DFT results

compound, symmetry, system, theory, shortest chlorine-nickel distance [Å], shortest chlorine-aluminum distance [Å], distance from Cl to the nearest ideal Al lattice site [Å], jump length λ of the chlorine atom [Å]
Al1 Ni1, "Pm-3m, no. 221", "Cl(i) migration, at the highest saddle for diffusion in three dimensions, Cl next to 2 Ni and 3 Al", r²SCAN, 2.05, 2.10, 1.47, 1.08